ZrSiO4 (#141), Ta incorporated on the Zr sublattice; DD-RSH-CAM (remark: this method missed its lab check on levels); FWHM at 300 K of the luminescence from hole capture by a centre of charge 0 0.75 eV
MgAl2O4 spinel, interstitial Ag; HSE06 hybrid DFT (remark: a lower state may be missing; this method missed its lab check on levels); emission linewidth at 300 K for electron capture by the +2 charge state 0.78 eV